DFT results

beta-ZrMo2O8, (11-1) surface, outermost layer 2 O, subsurface O, from the bulk band edges by r²SCAN => EA 5.27 eV
GeSe2 [Fdd2], substitutional gallium impurity at the germanium site, site 8a at 0 0 0 by r2SCAN+rVV10 with HSE06 band edges (remark: further charges may be stable) => trap level Et − Ev (0/1−) 0.77 eV, trap depth Ec − Et (0/1−) 1.71 eV
sulvanite Cu3VS4, (111) surface, outermost layer V, subsurface 3 S, from the bulk band edges by HSE => EA 2.48 eV
Eu2Rh5B4 [Fmmm], (111) surface, outermost layer Eu, subsurface B by r²SCAN => work function φ 2.77 eV
α-quartz SiO2, tin–gallium defect pair (Sn_Si–Ga_Si) by r²SCAN (remark: the host may rearrange around Ga_Si–Sn_Si(+1)) => trap level Et − Ev (1+/0) -0.21 eV
CaTa2O6 [C2/m], (001) surface, outermost layer a half layer of Ca, subsurface O by r²SCAN => outward relaxation of surface Ca atoms relative to the slab center -0.41 angstrom
γ-MoC [P-6m2], neutral carbon monovacancy, C-rich by r²SCAN => unrelaxed E_form 2.15 eV, variation of the total magnetic moment 0.0 Bohr magnetons
SrAl2Sb2O7 [R32], substitutional silicon impurity at the aluminum site, in the growth that favours it most by r2SCAN with HSE06 band edges => defect formation energy at the valence band maximum (q = +1) -1.89 eV, defect formation energy at the valence band maximum (q = -1) 5.65 eV